Calculated properties

Task: estimate the rev-vdW-DF2 result for solid CH3BCl5NSi (SMILES CN(B(Cl)Cl)[Si](Cl)(Cl)Cl) (molecular solid, P21/m, 2 f.u. per primitive cell).
Answer: average length of the B–Cl bonds 1.770 Å, average length of the Si–Cl bonds 2.045 Å, average length of the B–N bonds 1.415 Å, average length of the Si–N bonds 1.740 Å, shortest intermolecular chlorine–boron contact distance 3.40 Å and closest intermolecular Cl···Cl contact 3.45 Å